Calculated properties

Q: What does GGA-PBEsol give for Ge5SiN8 [F-43m]?
A: The electron effective mass m* is 0.37 m₀.

Task: estimate the GGA-PBEsol result for cubic HfCaO3 [Pm-3m] (on the lattice of CaTiO3).
Answer: electron effective mass m* 0.43 m₀

Task: estimate the GGA-PBEsol result for monoclinic Ge3Si3N8 [Pm] (+4.5% shear strain between [100] and [010]).
Answer: electron effective mass m* 0.37 m₀

Task: estimate the GGA-PBEsol result for BiAlSe3 [R3c].
Answer: electron effective mass m* 0.97 m₀